DFT results

Q: What does B3LYP give for trigonal AlSiP in P3m1 (-4.5% biaxial strain in the (0001) plane, other dimensions held)?
A: The calculated minimum direct band gap is 3.579 eV.

Task: estimate the optB88-vdW result for orthorhombic Ga2Al2PAs3 in Fmm2.
Answer: calculated minimum direct band gap 1.236 eV

Q: What does HSE06 give for rhombohedral Sc2ZnSnO6 in R3 (+2% uniaxial strain along [0001], other dimensions held)?
A: The calculated minimum direct band gap is 4.746 eV.

Q: What does WC give for KNa3Pt2H4 in P-4m2?
A: The calculated minimum direct band gap is 1.280 eV.

Q: What does optB88-vdW give for NaCaP in P-62m?
A: The calculated minimum direct band gap is 1.398 eV.

Task: estimate the LC-ωPBE result for Ge2C3 in C2/m.
Answer: calculated minimum direct band gap 7.247 eV

Q: What does revM11 give for monoclinic Cs3RbAu2As2 in Pm?
A: The calculated minimum direct band gap is 5.439 eV.

Task: estimate the HLE17 result for trigonal NaRhSe2 in P-3m1.
Answer: calculated minimum direct band gap 1.159 eV